* AgI (R3m): hybrid DFT (HSE06) computed band gap 2.02 eV; vs measured: AgI (phase not stated): band gap = 2.8 eV (direct)
* TlKO (C2/m, no. 12): G0W0 with spin-orbit coupling computed band gap 2.38 eV
* Bi3Ba4KO (I4/mcm, no. 140): hybrid DFT (HSE06) computed band gap 1.34 eV
* KRbO (P4/nmm, no. 129): hybrid DFT (HSE06) computed band gap 3.21 eV
* Zr2PbGeO8 (I-42m, no. 121): DFT (r2SCAN) computed band gap 1.67 eV
* SnF3 (R-3, no. 148): hybrid DFT (HSE06) computed band gap 4.49 eV
* Pb3CdTe4 (Pm-3m): HSE06 with spin-orbit coupling computed band gap 0.00 eV
* AlBN2 (Pmc21): hybrid DFT (HSE06) computed band gap 5.45 eV
* NaCdN3O6 (R3, no. 146): GW (G0W0 from r2SCAN) computed band gap 5.65 eV
* Al2ZnIr3 (P4/mmm, no. 123): DFT (r2SCAN) computed band gap 0.00 eV
* GaIn2PS2 (P3m1, no. 156): hybrid DFT (HSE06) computed band gap 1.45 eV
* CsBi2ClF6 (Imm2): hybrid DFT (HSE06) computed band gap 5.62 eV
* Sr3O5 (I4/mmm, no. 139): DD-r2SCANH with spin-orbit coupling computed band gap 5.22 eV
* PtMo3 (P21/m, no. 11): DFT (r2SCAN) computed band gap 0.00 eV; vs measured: PtMo3 (phase not stated): band gap = 0 eV (a metal, no gap)
* LiB3 (P42/mmc, no. 131): hybrid DFT (HSE06) computed band gap 2.08 eV
* ZnNaSb (P63mc, no. 186): hybrid DFT (HSE06) computed band gap 0.68 eV
* LiK2BAs2 (Immm, no. 71): r2SCAN+rVV10 computed band gap 0.75 eV
* monoclinic WZnO4: hybrid DFT (HSE06) computed band gap 4.52 eV
* Cd3Tb2Si3O12 (Ia-3d, no. 230): DFT (PBEsol) (remark: 4f levels left out) computed band gap 2.45 eV
* Rb2GeSe3 (C2/m, no. 12): hybrid DFT (HSE06) computed band gap 2.48 eV
* Hf2Cs2O5 (C2/m, no. 12): r2SCAN+rVV10 computed band gap 4.53 eV
* Ti2Sr2O5 (P4/mmm, no. 123): DFT (r2SCAN) computed band gap 0.00 eV
* CaNbO4H (P21, no. 4): hybrid DFT (HSE06) computed band gap 4.60 eV
* Ba2MgCl6 (Fm-3m): hybrid DFT (HSE06) computed band gap 5.55 eV
* PtLi2H4 (I4/mmm, no. 139): DFT (r2SCAN) computed band gap 2.29 eV
* La2GeI2 (P-3m1, no. 164): DFT (PBE) computed band gap 0.41 eV
* TaS3 (P21/m): r2SCAN+rVV10 computed band gap 0.00 eV; vs measured: TaS3 (orthorhombic, C2221): band gap = 0.11 eV (charge-density-wave (Peierls) gap 2Δ, below the Peierls transition, magnetic susceptibility vs temperature)
* CaCl2 (R-3m, no. 166): r2SCAN+rVV10 computed band gap 5.71 eV; vs measured: CaCl2 (Pnnm): band gap = 10.5 eV (single crystal, XPS and quantum yield)
* ordered K0.5Na0.5B5C (I4mm, no. 107): an optimally tuned hybrid computed band gap 2.20 eV
* Li2(OH)Cl (P4mm): hybrid DFT (HSE06) computed band gap 6.88 eV
* SrS4O13 (P1, no. 1): DFT (r2SCAN) computed band gap 5.85 eV
* BaB5C (P4mm, no. 99): DFT (r2SCAN) computed band gap 0.00 eV